Calculated properties

## alpha-cristobalite SiO2 (101) surface, single silanol coverage 4.9 /nm², reaction O-MoOCl3* + H2O → O-MoOCl2(OH)* + HCl (co-reactant's ligand exchange; following O-H* + MoOCl4 → O-MoOCl3* + HCl; the grafted Mo is bonded to one O of the surface), surface supercell of 1.63 nm²
transition-state theory on ωB97M-V//r2SCAN+rVV10 with a CCSD(T) cluster correction results
remark: r2SCAN+rVV10 missed its lab check on barriers; the products lie above the transition state
log10 of the rate in s⁻¹ per unoccupied site for gas-phase reactant at 1 Torr crossing the barrier at 100 °C: 2.8
log10 of the rate in s⁻¹ per unoccupied site for gas-phase reactant at 1 Torr crossing the barrier at 200 °C: 2.4
log10 of the rate in s⁻¹ per unoccupied site for gas-phase reactant at 1 Torr crossing the barrier at 300 °C: 2.2
log10 of the rate in s⁻¹ per unoccupied site for gas-phase reactant at 1 Torr crossing the barrier at 400 °C: 2.0
log₁₀ of the first-order rate constant for reaction from the adsorbed state, in s⁻¹, at 100 °C: 2.8
log₁₀ of the first-order rate constant for reaction from the adsorbed state, in s⁻¹, at 200 °C: 4.8